Simulation summary

PBEsol predicts that MgZrAl [P-62m] has a density of states N(E) averaged over approximately E_F ± 0.4 eV of 0.580 states/eV per atom.
PBEsol predicts that Mg11AuZn2Ga2 [P1] (two widely spaced dopants) has a density of states N(E) averaged over approximately E_F ± 0.4 eV of 0.375 states/eV per atom.
PBEsol+SOC predicts that Eu substituting for Sr (next to 2 Pd and 10 Sn) in Sr2PdSn3 [Fmmm] (25% Eu) has a density of states N(E) averaged over approximately E_F ± 0.4 eV of 0.846 states/eV per atom, a total magnetic moment per cell of 6.833 μB, a largest single-site spin moment (m_max) of 6.502 μB and a maximum absolute local orbital moment of 0.405 μB.
HSE06 gives Y_Au (q = 0) (site 2 of 2) in YPtAu2 [I-4m2] (36 atoms/cell) a density of states N(E) averaged over approximately E_F ± 0.4 eV of 0.283 states/eV per atom.
HSE06 gives Ta8RuAlC6 [P-6m2] a density of states N(E) averaged over approximately E_F ± 0.4 eV of 0.300 states/eV per atom.
LDA gives Va_Se (q = 0) (next to 3 Sn) in TaSn3S4Se4 [P2/m] (24 atoms/cell) a density of states N(E) averaged over approximately E_F ± 0.4 eV of 0.285 states/eV per atom.
HSE06 predicts that Hf_Ta (14-fold site) in Ta4Mo3 [I4/mmm] (1/20 substitution) has a density of states N(E) averaged over approximately E_F ± 0.4 eV of 0.789 states/eV per atom.
PBEsol gives HfWRuC [P-6m2] a density of states N(E) averaged over approximately E_F ± 0.4 eV of 0.530 states/eV per atom.
r2SCAN gives S_P (q = 0) in copper thiophosphate [P-43m] (32 atoms/cell) a density of states N(E) averaged over approximately E_F ± 0.4 eV of 0.367 states/eV per atom.
HSE06 predicts that Va_Rh (q = 0) (site 3 of 3) in Sr2Rh5Ge4 [Fmmm] (33 atoms/cell) has a density of states N(E) averaged over approximately E_F ± 0.4 eV of 0.297 states/eV per atom.
r2SCAN+rVV10 gives Ga_Pb in PbRu2TiO6 [R3] (1/4 substitution) a density of states N(E) averaged over approximately E_F ± 0.4 eV of 0.359 states/eV per atom, a near-E_F spin polarization of -58.78 %, a total magnetic moment per cell of 7 μB and a largest single-site spin moment (m_max) of 0.676 μB.
PBEsol gives La2Ir5Ni5 [Pmmm] a density of states N(E) averaged over approximately E_F ± 0.4 eV of 0.958 states/eV per atom, a modulus of rigidity (Hill average) of 88.67 GPa, a VRH Young's modulus of 232.9 GPa and a Poisson's ratio from the Hill-averaged bulk and shear moduli of 0.313.
PBEsol gives Mn_Ni (site 3 of 3) in La2Ni3P4 [P-4m2] (1/12 substitution) a density of states N(E) averaged over approximately E_F ± 0.4 eV of 0.463 states/eV per atom, a near-E_F spin polarization of -4.78 %, a total magnetic moment per cell of 1.952 μB and a largest single-site spin moment (m_max) of 1.683 μB.
N12 predicts that VNi [Pmma] has a density of states N(E) averaged over approximately E_F ± 0.4 eV of 1.271 states/eV per atom and a largest single-site spin moment (m_max) of 0.000 μB.
HSE06 predicts that W_Zr in HfZrIr6 [P4/mmm] (1/4 substitution) has a density of states N(E) averaged over approximately E_F ± 0.4 eV of 0.420 states/eV per atom.
r2SCAN gives Ir_As (q = 0) in SrIr6SiAs3 [P-6m2] (33 atoms/cell) a density of states N(E) averaged over approximately E_F ± 0.4 eV of 0.494 states/eV per atom.
r2SCAN gives a neutral Mg-on-Ru antisite (4-fold site) in MgRu6As4 [P-6m2] (33-atom cell) a density of states N(E) averaged over approximately E_F ± 0.4 eV of 0.548 states/eV per atom.
AM05 gives Cd substituting for Sn in Ag6SnSb [P4/mmm] (1 in 4) (remark: doubtful) a density of states N(E) averaged over approximately E_F ± 0.4 eV of 0.304 states/eV per atom.
r2SCAN gives TaW3Se6Te2 [Pmm2] a density of states N(E) averaged over approximately E_F ± 0.4 eV of 0.231 states/eV per atom.
HSE06 gives Y_Ba (q = 0) (site 1 of 2) in Ba3YSb2O9 [P-3m1] (30 atoms/cell) (remark: doubtful: the cell's symmetry or starting geometry may have kept it from a lower structure) a density of states N(E) averaged over approximately E_F ± 0.4 eV of 0.058 states/eV per atom.
HSE06 gives Pd substituting for Ir (site 4 of 4) in VIr8Ni2 [P-1] (1 in 24) a density of states N(E) averaged over approximately E_F ± 0.4 eV of 0.688 states/eV per atom.
LDA predicts that Va_Zn (q = 0) in Ti3ZnO [Cmcm] (30 atoms/cell) has a density of states N(E) averaged over approximately E_F ± 0.4 eV of 0.816 states/eV per atom.
LDA gives a neutral La vacancy (next to 4 Br and 2 Cl) in La4Br5Cl [C2/m] (30-atom cell) a density of states N(E) averaged over approximately E_F ± 0.4 eV of 0.393 states/eV per atom.
r2SCAN+SOC gives A15 V3Pd a density of states N(E) averaged over approximately E_F ± 0.4 eV of 1.268 states/eV per atom.
HSEsol gives P_N in LaNiSiN [P4/nmm] (1/8 substitution) a density of states N(E) averaged over approximately E_F ± 0.4 eV of 0.348 states/eV per atom.
PBEsol gives Hf4Zr10Ta2ON15 [P1] a density of states N(E) averaged over approximately E_F ± 0.4 eV of 0.285 states/eV per atom.
LDA predicts that a neutral Sn-on-Ca antisite in CaZn2Sn2 [P4/nmm] (30-atom cell) has a density of states N(E) averaged over approximately E_F ± 0.4 eV of 0.278 states/eV per atom.
HSE06 gives La_Ru (q = 0) in La2Ru2Zn [C2/m] (30 atoms/cell) a density of states N(E) averaged over approximately E_F ± 0.4 eV of 0.530 states/eV per atom.
MS-PBEl predicts that Ta substituting for Sc in Y2ScAg [P4/mmm] (1 in 8) has a density of states N(E) averaged over approximately E_F ± 0.4 eV of 1.298 states/eV per atom.
OFR2 gives Ba_Cs in Cs2KNiF6 [Fm-3m] (1/8 substitution) a density of states N(E) averaged over approximately E_F ± 0.4 eV of 0.310 states/eV per atom, a near-E_F spin polarization of 78.72 %, a total magnetic moment per cell of 5.002 μB and a largest single-site spin moment (m_max) of 1.062 μB.
r2SCAN predicts that Hf_Cu in B2 PdCu [Pm-3m] (Hf doping level: 25%) (remark: doubtful: the average over energy may be far from the value at the Fermi level itself, and can even change the other way) has a density of states N(E) averaged over approximately E_F ± 0.4 eV of 0.372 states/eV per atom.
MGGAC predicts that C15 YbFe2 (remark: 4f moments left out) has a density of states N(E) averaged over approximately E_F ± 0.4 eV of 1.032 states/eV per atom, a near-E_F spin polarization of -64.55 % and a largest single-site spin moment (m_max) of 2.462 μB.